Simulation summary

When interstitial ruthenium in rhombohedral AlLaO3 is calculated with r2SCAN meta-GGA, the Bader charge of the Ru atom in charge state +6 is 1.81 e, the Bader charge of the Ru atom in charge state +5 is 1.70 e, the Bader charge of the Ru atom in charge state +4 is 1.53 e, the Bader charge of the Ru atom in charge state +3 is 1.32 e, the Bader charge of the Ru atom in charge state +2 is 1.03 e and the Bader charge of the Ru atom in charge state +1 is 0.71 e.
When substitutional ruthenium on the aluminum site in ordered AlSb0.125As0.875 (F-43m, No. 216) (ordered alloy, 16e site, 3 As + 1 Sb neighbours at a mean 2.49 Å) is calculated with r2SCAN meta-GGA (remark: this charge state isn't settled), the Bader charge of the Ru atom in charge state -1 is 0.00 e.